Calculated properties

## rutile IrO2, (001) face, 4.8 Å film
LDA results
work function φ: 4.61 eV

## TiW2 (Fmmm), (100) surface, 7.8 Å film
r²SCAN results
work function φ: 4.01 eV

## D022 TiAl3, (100) face, 5.7 Å film
r²SCAN results
work function φ: 4.44 eV

## K2NiF4-type Sr2VO4, (001) face, 6.3 Å film
r²SCAN results
work function φ: 1.96 eV

## delta-TiH2 (Fm-3m, no. 225), (110) face, 7.7 Å film
PBEsol results
work function φ: 3.23 eV

## VO2, slab model of the (100) surface, about 11 Å thick, with Se for the outermost O
PBE results
remark: doubtful
work function φ: 4.88 eV

## CoNiGeSi3, slab model of the (11-20) surface, about 8 Å thick, with Ir for the outermost Co
PBE results
work function φ: 4.89 eV

## PtSeTe (P3m1), (11-20) surface, 9.8 Å film
PBEsol results
work function φ: 4.78 eV

## ZrS (P6_3/mmc, no. 194), (10-10) face, 11.6 Å film
WC results
work function φ: 3.71 eV

## NiFe, (101) film, about 10 Å thick ({111} on the underlying cubic axes), with Ru for the outermost Fe
PBE results
work function φ: 5.18 eV

## ZrNbN2 (P-6m2, no. 187), (11-20) face, 4.6 Å film
PBEsol results
work function φ: 3.70 eV

## TiAu2 (I4/mmm, no. 139), (001) face, 4.2 Å film
PBE results
remark: doubtful
work function φ: 4.61 eV